Simulation summary

CsAgZnTe₂ (space group Cmme) was studied in r2SCAN+rVV10, where its formation energy equals -0.71 eV per atom.
Within r2SCAN+D3, Ar₃Hg (space group P6₃/mmc) is found to have a formation energy of 0.07 eV per atom.
SrPd₂Ag₃ (space group Cmmm) was studied in r2SCAN, where its formation energy equals -0.34 eV per atom.
CaGaSi (space group P6̄m2) was studied in r2SCAN+rVV10, where its formation energy equals -0.54 eV per atom.
Within r2SCAN, lithium hexafluorotantalate (space group R3̄) is found to have a formation energy of -3.48 eV per atom.
Within r2SCAN+D4, Li₅H₃(OH)₂ (space group I4/mmm) is found to have a formation energy of -1.04 eV per atom.
Within r2SCAN+rVV10, KSbCl6 (space group R-3m) is found to have a formation energy of -1.31 eV per atom.
LiMgGa₂ (space group P4/mmm) was studied in LDA, where its formation energy equals -0.25 eV per atom.
Within r2SCAN+rVV10, CsHfOF₃ (space group P6̄2m) is found to have a formation energy of -3.67 eV per atom.
TiO(SeO₄) (space group P2₁/c) was studied in r2SCAN+rVV10, where its formation energy equals -1.77 eV per atom.
Mg₃MoN₄ (space group I4̄3m) was studied in r2SCAN, where its formation energy equals -0.90 eV per atom.
NaSn5 (space group P-421m) was studied in r2SCAN, where its formation energy equals -0.07 eV per atom.
Zr₃Te (space group Pm3̄m) was studied in r2SCAN, where its formation energy equals -0.38 eV per atom.
ScPtSn (space group Pnma) was studied in r2SCAN, where its formation energy equals -1.03 eV per atom.
Within optB86b-vdW, KInO₂ (space group R3̄m) is found to have a formation energy of -1.76 eV per atom.
tetragonal thorium dicarbide (space group P4₂/mmc) was studied in r2SCAN, where its formation energy equals -0.03 eV per atom. Measurements on ThC2 (monoclinic, C2/c) find a formation enthalpy of -117.2 kJ/mol (298 K).
digold trioxide (space group Fdd2) was studied in r2SCAN, where its formation energy equals -0.14 eV per atom. Measurements on it find a formation enthalpy of -3 kcal/mol.
hexagonal LaCl3 (space group P63/m) was studied in r2SCAN, where its formation energy equals -2.79 eV per atom. In experiments on LaCl3 (P63/m), the formation enthalpy is -1071 kJ/mol (hexagonal).
SrCuGe (space group P6̄m2) was studied in r2SCAN, where its formation energy equals -0.46 eV per atom.
Within r2SCAN, AgZnVO₄ (space group I4̄) is found to have a formation energy of -1.79 eV per atom.
CuAuSn₂ (space group P3̄m1) was studied in r2SCAN, where its formation energy equals -0.08 eV per atom.
Within r2SCAN, Na₂Sn₂Ge₂O₇ (space group P321) is found to have a formation energy of -1.76 eV per atom.
K₂SnO₂ (space group P2₁2₁2₁) was studied in r2SCAN, where its formation energy equals -1.56 eV per atom.
Within rev-vdW-DF2, K₂(NH₃)H₂ (space group Cm) is found to have a formation energy of -0.27 eV per atom.
Within r2SCAN, YAuAl (space group Pnma) is found to have a formation energy of -0.89 eV per atom.
Within PBEsol, potassium peroxydicarbonate (space group C2/c) is found to have a formation energy of -1.50 eV per atom.
LaBiNb₂O₈ (space group C2) was studied in r2SCAN, where its formation energy equals -2.80 eV per atom.
Within HSE06, Na2Al2Sb2O7 (space group P-3m1) is found to have a formation energy of -2.12 eV per atom.
Sr3LaSb3 (space group R3c) was studied in r2SCAN, where its formation energy equals -1.37 eV per atom.
K₂AgCl₃ (space group Imm2) was studied in r2SCAN+rVV10, where its formation energy equals -1.71 eV per atom.
SrCaI₂F₂ (space group P4mm) was studied in r2SCAN+rVV10, where its formation energy equals -3.12 eV per atom.
LiWO₃F (space group C2/m) was studied in r2SCAN+rVV10, where its formation energy equals -2.56 eV per atom.